Computed values

Compound, Space group, Method, Result
BaPtAl9, P63/mmc, r²SCAN, N_5d(E_F) of Ba in states/(eV·Ba atom) 0.32; N_5d(E_F) of Pt in states/(eV·Pt atom) 0.10; N_3p(E_F) of Al in states/(eV·Al atom) 0.18
Cr3GeC2, P63/mmc, r²SCAN, D(E_F) 0.65 per eV per atom
Ni2PdF6, P-31m, r2SCAN+U, DOS effective mass m_d* of the conduction band 5.5 m0; N_C (300 K) 3.2e+20 cm⁻³; energy offset of the next same-spin conduction band 0.00 eV; energy offset to the CBM of the other spin channel 2.06 eV; effective hole mass 3.9 m0; hole DOS effective mass 5.2 m0
MoCr2Ni9, P4/mmm, r²SCAN, ε_2 at 3 eV excluding the intraband (Drude) term 20; ε_2 at 5 eV excluding the intraband (Drude) term 6.8